Task: estimate the r2SCAN meta-GGA result for SiGeS4 [Pc] (2 + 2 superlattice).
Answer: mean distance from Si to its 4 nearest neighbours 2.135 Å and mean distance from Ge to its 4 nearest neighbours 2.227 Å

Task: estimate the r2SCAN meta-GGA result for HfZrNi2Si2Ge2 [Pmm2] (1 + 1 superlattice).
Answer: mean distance from Si to its 4 nearest neighbours 2.459 Å

Task: estimate the r2SCAN meta-GGA result for VCoSiGe [Pmm2] (1 + 1 superlattice).
Answer: mean distance from Si to its 4 nearest neighbours 2.382 Å